crystal, space group, case, functional, remark, result
Ag2CuRu, "I-4m2, No. 119", -, GGA-PBEsol, without LO-TO splitting, top zone-centre optical mode 220 1/cm
SrMgAgSn2, "I-4m2, No. 119", -3% axial strain in the [001] direction, GGA-PBEsol, -, average volume per atom 25.5 Å³/atom
CaCu2SiS4, "I-42m, No. 121", +0.8% axial strain in the [100] direction, SevenNet-l3i5 (machine-learned potential), -, lowest q = 0 optical phonon frequency ν_opt (minus sign if imaginary) 49.73 1/cm
TiIn3, "I4/mmm, No. 139", -, PET-OMat-S (machine-learned potential), -, ΔH_f -0.04 eV atom⁻¹